1. tetragonal Fe2PdNi2 in #127: TASK average DOS within approximately ±0.2 eV of the Fermi level 0.428 states/eV per atom, spin polarization near EF -40.44 %, maximum site-projected spin moment 3.278 μ_B
2. Sc6CN2, (100) film, about 14 Å thick (on the ordered crystal's own axes): r2SCAN meta-GGA average DOS within approximately ±0.2 eV of the Fermi level 0.648 states/eV per atom
3. (001)-oriented monoclinic Ag2Zn3Ga2 surface in #12, 6.5 Å film: GAM average DOS within approximately ±0.2 eV of the Fermi level 0.305 states/eV per atom
4. (001)-oriented orthorhombic V2Ni3 surface in #63, 6.1 Å film: HSE06 hybrid DFT average DOS within approximately ±0.2 eV of the Fermi level 0.370 states/eV per atom, spin polarization near EF 3.54 %, maximum site-projected spin moment 2.144 μ_B